DFT results

amorphous 1:3:6 indium-gallium-zinc oxide, nearest metal to an H on metal at interstitial H (charge -1)
functional: HSE06 on r²SCAN geometries
remark: such values missed their lab check; a learned potential made the glass; some sites include a lasting rearrangement of the glass; most sites probably have a lower form
⁷¹Ga nuclear quadrupole coupling constant C_Q (largest absolute value, 7 sites with Ga in that position): 24.3 MHz
standard deviation (1σ) of the magnitude of the ⁷¹Ga quadrupolar coupling constant C_Q over 7 sites where that atom is Ga: 3.9 MHz

amorphous InGaZnO4 quenched at 3 K/ps, nearest metal to an H on metal at an O vacancy holding one H (charge -1; with two electrons trapped on metals)
functional: HSE06 on r²SCAN geometries
remark: such values missed their lab check; a learned potential made the glass; most sites may ionize in a larger cell; some sites include a lasting rearrangement of the glass; most sites are probably less stable than at charge +1
⁷¹Ga nuclear quadrupole coupling constant C_Q (mean absolute value, 6 sites with Ga in that position): 22.6 MHz
absolute ⁷¹Ga C_Q (lowest of 6 sites where that metal is Ga): 12.5 MHz
⁷¹Ga nuclear quadrupole coupling constant C_Q (largest absolute value, 6 sites with Ga in that position): 31.4 MHz
standard deviation (1σ) of the magnitude of the ⁷¹Ga quadrupolar coupling constant C_Q over 6 sites where that atom is Ga: 6.9 MHz

amorphous 4:2:3 indium-gallium-zinc oxide, metal with a share of the trapped electrons at an O vacancy (charge 0)
functional: DFT-r2SCAN
remark: such values missed their lab check; a learned potential made the glass; some sites may ionize in a larger cell
⁷¹Ga nuclear quadrupole coupling constant C_Q (mean absolute value, 9 sites with Ga in that position): 16.0 MHz
absolute ⁷¹Ga C_Q (lowest of 9 sites where that metal is Ga): 10.0 MHz
⁷¹Ga nuclear quadrupole coupling constant C_Q (largest absolute value, 9 sites with Ga in that position): 25.4 MHz
standard deviation (1σ) of the magnitude of the ⁷¹Ga quadrupolar coupling constant C_Q over 9 sites where that atom is Ga: 5.3 MHz

amorphous 1:4:1 indium-gallium-zinc oxide, metal with a share of the trapped electrons at an O vacancy (charge 0)
functional: HSE06 on r²SCAN geometries
remark: such values missed their lab check; a learned potential made the glass; some sites include a lasting rearrangement of the glass
⁷¹Ga nuclear quadrupole coupling constant C_Q (mean absolute value, 13 sites with Ga in that position): 19.5 MHz
absolute ⁷¹Ga C_Q (lowest of 13 sites where that metal is Ga): 9.4 MHz
⁷¹Ga nuclear quadrupole coupling constant C_Q (largest absolute value, 13 sites with Ga in that position): 33.2 MHz
standard deviation (1σ) of the magnitude of the ⁷¹Ga quadrupolar coupling constant C_Q over 13 sites where that atom is Ga: 7.8 MHz
size of the quadrupole coupling C_Q of ⁷¹Ga (mean over the 9 sites where it's bonded to 3 O): 22.0 MHz
size of the quadrupole coupling C_Q of ⁷¹Ga (mean over the 4 sites where it's bonded to 4 O): 13.8 MHz

Ga2O3 with an amorphous structure, metal with a share of the trapped electrons at interstitial H (charge -1; with two electrons trapped on metals)
functional: HSE06 on r²SCAN geometries
remark: such values missed their lab check; a learned potential made the glass; most sites include a lasting rearrangement of the glass; most sites are probably less stable than at charge +1
⁷¹Ga nuclear quadrupole coupling constant C_Q (mean absolute value, 29 sites with Ga in that position): 27.5 MHz
absolute ⁷¹Ga C_Q (lowest of 29 sites where that metal is Ga): 12.8 MHz
⁷¹Ga nuclear quadrupole coupling constant C_Q (largest absolute value, 29 sites with Ga in that position): 47.7 MHz
standard deviation (1σ) of the magnitude of the ⁷¹Ga quadrupolar coupling constant C_Q over 29 sites where that atom is Ga: 7.8 MHz
size of the quadrupole coupling C_Q of ⁷¹Ga (mean over the 20 sites where it's bonded to 3 O): 28.1 MHz
size of the quadrupole coupling C_Q of ⁷¹Ga (mean over the 8 sites where it's bonded to 4 O): 23.4 MHz